lithium niobate-type ZnGeO3, -1% biaxial strain in the (0001) plane by PBEsol → reciprocal of the direction-averaged inverse hole effective mass 2.187 m0, energy relative to the unstrained structure 3.084 meV atom⁻¹, mean in-plane normal stress in the tension-positive convention -4.863 GPa
GaAl2B3N6 (Cm) by r2SCAN → reciprocal of the direction-averaged inverse hole effective mass 0.785 m0
CaF2 (Fm-3m, no. 225), -0.5% biaxial strain in the (001) plane by PBE (remark: doubtful) → reciprocal of the direction-averaged inverse hole effective mass 2.017 m0
ZnHgS2 (P-4m2) by PBE+D4 → reciprocal of the direction-averaged inverse hole effective mass 0.173 m0, Hill shear modulus 21.06 GPa, Young's modulus (Voigt–Reuss–Hill average) 57.13 GPa, C11 100.3 GPa, C12 37.70 GPa